Computed values

BiRhSe [Pbca] by r²SCAN+rVV10 -> density 10.12 g/cm³, energy above competing phases 17 meV/atom, cohesive energy 4.17 eV/atom [expt.: BiRhSe (pyrite type, P213): density = 10.47 g/cm³ (298 K, ordered, X-ray density)]
wurtzite-derived magnesium germanium nitride by DFT-r2SCAN -> density 4.42 g/cm³, energy above competing phases -255 meV/atom, cohesive energy 4.53 eV/atom [expt.: density = 4.41 g/cm³ (X-ray density, X-ray powder diffraction)]
Ti<sub>2</sub>NbCdB<sub>4</sub> [P3m1] by DFT-r2SCAN -> density 6.27 g/cm³, energy above competing phases 92 meV/atom, cohesive energy 5.95 eV/atom, states at Fermi level 0.54 per eV per atom
Si3P4 [C2/m] by DFT-r2SCAN -> density 2.10 g/cm³, energy above competing phases 48 meV/atom, cohesive energy 4.06 eV/atom
BiScO4 [P2/c] by DFT-r2SCAN -> density 6.97 g/cm³, energy above competing phases 25 meV/atom, cohesive energy 5.06 eV/atom
Sc2PdSi3 [Fmmm] by DFT-r2SCAN -> density 4.51 g/cm³, energy above competing phases 40 meV/atom, cohesive energy 5.16 eV/atom, states at Fermi level 0.45 per eV per atom
K<sub>3</sub>NaO [Cmcm] by DFT-r2SCAN -> density 1.21 g/cm³, cohesive energy 1.98 eV/atom
In4Ta4MoSe10 [R3m] by rev-vdW-DF2 -> density 7.77 g/cm³, energy above competing phases 11 meV/atom, states at Fermi level 0.38 per eV per atom
Li<sub>6</sub>Cu<sub>2</sub>ZnGe<sub>3</sub> [Imm2] by r²SCAN+rVV10 -> density 4.76 g/cm³, energy above competing phases 0 meV/atom, cohesive energy 3.00 eV/atom, states at Fermi level 0.22 per eV per atom
molybdenum dioxydichloride [Cmc2<sub>1</sub>] by DFT-r2SCAN -> density 3.03 g/cm³, energy above competing phases -45 meV/atom, cohesive energy 4.41 eV/atom [expt.: MoO2Cl2 (phase not stated): density = 3.31 g/cm³ (290 K)]
La<sub>6</sub>TiRu<sub>2</sub>N<sub>9</sub> [Immm] by DFT-r2SCAN -> density 7.19 g/cm³, energy above competing phases 38 meV/atom, cohesive energy 5.94 eV/atom, states at Fermi level 0.11 per eV per atom
RuPtAl<sub>2</sub> [P4/mmm] by DFT-r2SCAN -> density 10.63 g/cm³, cohesive energy 5.77 eV/atom, states at Fermi level 0.20 per eV per atom